Calculated properties

compound, symmetry, case, theory, density of states within about 0.4 eV of the Fermi level [states/eV per atom]
Cr3Nb2Si, "R-3m, no. 166", "neutral Cr antisite on the Si site (Cr_Si), 24-atom cell", GGA-PBEsol, 0.792
InCu2Rh, "P4/mmm, no. 123", "Ag replacing Rh (Ag_Rh), 1 in 8", DFT-LDA, 0.300